Simulation summary

Sr2Mn2OTe2F2 [No. 139], under uniaxial strain of -1% in the [110] direction | sX-LDA | calculated electronic band gap: 2.74 eV
Ga2Al4PNAs4 [No. 8], +3% shear, axes [001] and [010] | DSH | calculated electronic band gap: 1.15 eV
AlGa2SbO7 [No. 8] | TASK | calculated electronic band gap: 3.30 eV
NaMoCl6 [R-3] | LDA | calculated electronic band gap: 0.00 eV